{"formula": "Zr2TaNbSi4", "sg": "P2/m", "case": "(100) in-plane biaxial strain of +2%, no out-of-plane cell relaxation", "xc": "r²SCAN", "mean distance to the closest neighbouring atom [Å]": 2.639, "shortest Si–neighbor distance in the first coordination shell [Å]": 2.611, "distance from Si to its farthest first-shell neighbor [Å]": 2.723}
{"formula": "LaPt", "sg": "Cmcm", "case": "lattice fixed to that of ZrPt", "xc": "GGA-PBE", "DOS within ~0.2 eV of EF [states/eV per atom]": 0.577, "⟨vF⟩ [10⁵ m/s]": 6.178}
{"formula": "ZnIn2Se4", "sg": "I-4", "case": "+2% biaxial strain in the (001) plane", "xc": "GGA-PBEsol", "total energy per atom referenced to zero strain [meV/atom]": 3.133, "average in-plane stress (tensile positive) [GPa]": 0.917}
{"formula": "Mn2AuZn", "sg": "P4/mmm", "xc": "MACE-MPA-0 (machine-learned potential)", "heat of formation [eV/atom]": 0.01}
{"formula": "Li2TiMoO6", "sg": "R3", "xc": "SCAN", "remark": "doubtful: it includes the strain energy of another functional's geometry", "heat of formation [eV/atom]": -2.64}
{"formula": "Cd2SSe", "sg": "R3m", "xc": "GGA-PBEsol", "softest optical mode frequency at q = 0 (negative if unstable) [1/cm]": 37.39}
{"formula": "ZrCuPb", "sg": "P6_3/mmc", "xc": "PET-OMat-S (machine-learned potential)", "atomic volume [Å^3/atom]": 19.8}
{"formula": "GaAlO3", "sg": "R32", "xc": "PET-OMAD-S (machine-learned potential)", "atomic volume [Å^3/atom]": 9.1}
{"formula": "YScIn2N4", "sg": "Pmmm", "case": "+2% [001] uniaxial strain", "xc": "PET-MAD-S 1.6 (machine-learned potential)", "remark": "without LO-TO splitting", "top zone-centre optical mode [1/cm]": 568}
{"formula": "Mg2Zn3O5", "sg": "R3m", "case": "under biaxial strain of -2.25% in the (11-20) plane", "xc": "PET-MAD-S 1.6 (machine-learned potential)", "total energy per atom referenced to zero strain [meV/atom]": 8.343, "average in-plane stress (tensile positive) [GPa]": -4.886}
{"formula": "CrRe", "sg": "Pm-3m", "case": "16 GPa", "xc": "revPBE+SOC", "DOS within ~0.2 eV of EF [states/eV per atom]": 1.084, "⟨vF⟩ [10⁵ m/s]": 4.677}
{"formula": "HfZrCSe", "sg": "R3m", "case": "under biaxial strain of +1.2% in the (0001) plane", "xc": "WC", "remark": "doubtful: the smearing may have much effect on the result", "electronic DOS g(EF) [states/eV per atom]": 0.237}
{"formula": "CdZnSe2", "sg": "P3m1", "xc": "GGA-PBEsol", "heat of formation [eV/atom]": -0.58}
{"formula": "Pd4GeSi3", "sg": "R3", "xc": "GGA-PBEsol", "DOS within ~0.2 eV of EF [states/eV per atom]": 0.296}
{"formula": "VCoSi", "sg": "F-43m", "case": "(001) in-plane biaxial strain of -3%, no out-of-plane cell relaxation", "xc": "GGA-PBEsol", "reciprocal of the direction-averaged inverse hole effective mass [m_e]": 0.613, "total energy per atom referenced to zero strain [meV/atom]": 38.47, "average in-plane stress (tensile positive) [GPa]": -17.00}
{"formula": "Sr2ZrNbO6", "sg": "P4/mmm", "xc": "GGA-PBEsol", "DOS within ~0.2 eV of EF [states/eV per atom]": 0.197}